Simulation summary

According to DFT (r2SCAN), Si at a Σ = 13 (431)[-111] symmetric tilt GB in face-centred cubic Cu (solute swapped for a Cu atom 1.2 Å from the plane of the boundary, one per 0.98 nm² of boundary area) (remark: this method missed its lab check) has an E_seg vs. substitutional solute in bulk Cu (E_seg < 0: segregation favored) of -0.19 eV.
According to DFT (r2SCAN), indium at the coincidence-lattice interface between the (001) faces of Cu and TiN (substitutional solute on the Cu sublattice at 3.0 Å from the interfacial plane, 0.83 nm² per solute, 13:9 supercell matching, rotation 33.7°, in-plane strain in TiN of 1.5% and 1.5%) (remark: not checked against measurements; an idealized interface, with no sites tried inside the TiN) has an E_seg vs. substitutional solute in bulk Cu (E_seg < 0: segregation favored) of -0.35 eV.
At the DFT (r2SCAN) level, fluorine at the coincidence interface of copper (111) with silicon-terminated 3C-SiC(111) (substituting on the most compressed Cu site, one solute atom per 0.72 nm², matched at 13:9 surface cells, rotated by 13.9°, SiC strained by -1.4% and -1.4%) (remark: not checked against measurements; an idealized interface, with no sites tried inside the SiC) shows an E_seg vs. substitutional solute in bulk Cu (E_seg < 0: segregation favored) of -0.15 eV.
According to DFT (r2SCAN), interfacial Hf in the Cu(111)/SiO2(0001) coincidence interface (crystalline SiO2, α-quartz structure, O-terminated) (substituting on the most compressed Cu site, one solute atom per 0.66 nm², matched at 4:1 surface cells, rotated by 0°, SiO2 strained by 2.8% and 2.8%) (remark: not checked against measurements; an idealized interface, with no sites tried inside the SiO2; may depend strongly on the coverage) has an E_seg vs. substitutional solute in bulk Cu (E_seg < 0: segregation favored) of -0.12 eV.
According to DFT (r2SCAN), Pt segregant at the N-terminated Cu(111)/WC-type TaN(0001) coincidence interface (substituting on the most compressed Cu site, one solute atom per 0.66 nm², matched at 4:3 surface cells, rotated by 30°, TaN strained by -0.6% and -0.6%) (remark: not checked against measurements; an idealized interface, with no sites tried inside the TaN) has an E_seg vs. substitutional solute in bulk Cu (E_seg < 0: segregation favored) of 0.69 eV.
According to r2SCAN+rVV10, interfacial Pd in the Cu(111)/two-layer graphene coincidence supercell (solute on the most open Cu site, 0.66 nm² per solute atom, 12:13 surface-cell match, 16.1° rotation, graphene strain -1.5% and -1.5%) (remark: not checked against measurements; an idealized interface, with no sites tried inside the graphene) has an E_seg vs. substitutional solute in bulk Cu (E_seg < 0: segregation favored) of -0.23 eV.
According to RPBE, Ir at the coincidence interface of Cu(111) with β-Si3N4(0001) (one solute atom per 0.50 nm², matched at 9:1 surface cells, rotated by 0°, Si3N4 strained by -0.3% and -0.3%) (remark: not checked against measurements; an idealized interface, with no sites tried inside the Si3N4) has an E_seg at the most favorable segregation site, relative to a substitutional site in bulk Cu (negative if bound) of -0.32 eV.